First-principles data

| compound | symmetry | system | theory | result |
|---|---|---|---|---|
| InGa3P2As2 | Fmm2 | - | DFT-r2SCAN | highest zone-center phonon frequency of the computed cell 354.9 1/cm; mixing energy relative to In<sub>2</sub>PAs and Ga<sub>2</sub>PAs in the P-4m2 structure 13.79 meV per atom |
| Cs6O2ICl | P-6m2 | - | DFT (LDA) | highest zone-center phonon frequency of the computed cell 353.6 1/cm |
| WMoO<sub>6</sub> | No. 99 | - | DFT-PBE | highest zone-center phonon frequency of the computed cell 986.2 1/cm |
| TaNaO<sub>3</sub> | No. 161 | - | DFT-PBEsol | highest zone-center phonon frequency of the computed cell 941.6 1/cm |
| Nb<sub>2</sub>TaHf<sub>2</sub>N<sub>5</sub> | No. 44 | - | SevenNet-0 (machine-learned potential) | highest zone-center phonon frequency of the computed cell 489.8 1/cm |
| NaCl-type ScP | - | - | PET-OMat-S (machine-learned potential) | highest zone-center phonon frequency of the computed cell 309.8 1/cm |
| BaSrCa2Nb4O12 | I4mm | - | SevenNet-l3i5 (machine-learned potential) | highest zone-center phonon frequency of the computed cell 633.2 1/cm |
| spinel Ga<sub>2</sub>CdO<sub>4</sub> | No. 227 | - | DFT-PBEsol | highest zone-center phonon frequency of the computed cell 692.7 1/cm |
| Cu<sub>4</sub>SO | No. 215 | - | DFT-r2SCAN | highest zone-center phonon frequency of the computed cell 597.2 1/cm; ν<sub>VRH</sub> 0.487; longitudinal acoustic velocity (polycrystalline average) 4.330 km s⁻¹; v<sub>t</sub> (polycrystal) 0.689 km s⁻¹; elastic-constant Debye temperature T<sub>D</sub> 93.41 K |
| AlInSTe | No. 5 | - | PET-OMAD-S (machine-learned potential) | highest zone-center phonon frequency of the computed cell 402.9 1/cm |
| HfGeSi<sub>4</sub>N<sub>8</sub> | No. 82 | - | DFT-PBEsol | highest zone-center phonon frequency of the computed cell 931.8 1/cm |
| AlYSc<sub>2</sub>Si<sub>4</sub>O<sub>14</sub> | No. 5 | - | SevenNet-l3i5+D3(BJ) (machine-learned potential) | highest zone-center phonon frequency of the computed cell 1078 1/cm |
| B1 PbSe | - | - | DFT-PBEsol | highest zone-center phonon frequency of the computed cell 92.21 1/cm |
| Al<sub>3</sub>ScN<sub>4</sub> | No. 221 | - | DFT-PBEsol | highest zone-center phonon frequency of the computed cell 704.6 1/cm; mixing energy relative to ScN and AlN in the Fm-3m structure 165.7 meV per atom |
| AlGa<sub>2</sub>InP<sub>4</sub> | No. 6 | - | DFT-r2SCAN | highest zone-center phonon frequency of the computed cell 432.7 1/cm; mixing energy relative to Ga<sub>3</sub>AlP<sub>4</sub> and In<sub>3</sub>AlP<sub>4</sub> in the Amm2 structure 19.61 meV per atom |
| Ge<sub>3</sub>Sb<sub>2</sub>Se<sub>2</sub>STe<sub>3</sub> | No. 8 | - | PET-MAD-S 1.6 (machine-learned potential) | highest zone-center phonon frequency of the computed cell 256.1 1/cm |
| M'-LuTaO4 | P2/c | - | DFT-PBEsol | highest zone-center phonon frequency of the computed cell 805.4 1/cm |
| Pt<sub>2</sub>Se<sub>3</sub>S | - | freestanding sheet | DFT-PBEsol | highest zone-center phonon frequency of the computed cell 316.1 1/cm |
| Y<sub>2</sub>ScLuO<sub>6</sub> | No. 8 | - | DFT-r2SCAN | highest zone-center phonon frequency of the computed cell 653.3 1/cm |
| GaAlP<sub>2</sub> | No. 115 | - | GFN1-xTB (tight binding) | highest zone-center phonon frequency of the computed cell 368.2 1/cm; mixing energy relative to AlP and GaP in the F-43m structure -46.37 meV per atom |
| GaIn<sub>3</sub>P<sub>2</sub>As<sub>2</sub> | No. 42 | - | DFT-PBE | highest zone-center phonon frequency of the computed cell 308.9 1/cm; mixing energy relative to In<sub>2</sub>PAs and Ga<sub>2</sub>PAs in the P-4m2 structure 9.063 meV per atom |
| Nb<sub>3</sub>NaK<sub>2</sub>S<sub>9</sub> | No. 156 | - | PET-OMat-S+D3(BJ) (machine-learned potential) | highest zone-center phonon frequency of the computed cell 473.9 1/cm |
| Cs2Mg2Br2ClI3 | Pm | - | MACE-MPA-0 (machine-learned potential) | highest zone-center phonon frequency of the computed cell 281.2 1/cm; mixing energy relative to Cs<sub>2</sub>Mg<sub>2</sub>Br<sub>3</sub>I<sub>3</sub> and Cs<sub>2</sub>Mg<sub>2</sub>Cl<sub>3</sub>I<sub>3</sub> in the Pm structure 1.741 meV per atom |
| Lu4SO5 | C2 | - | DFT-r2SCAN | highest zone-center phonon frequency of the computed cell 602.2 1/cm; mixing energy relative to Lu<sub>2</sub>S<sub>3</sub> and Lu<sub>2</sub>O<sub>3</sub> in the R-3c structure 84.41 meV per atom |